FeRuCo16 [C2/m, monoclinic] was studied in HSE06 hybrid DFT, where its magnetic moment equals 1.9 μ_B/atom.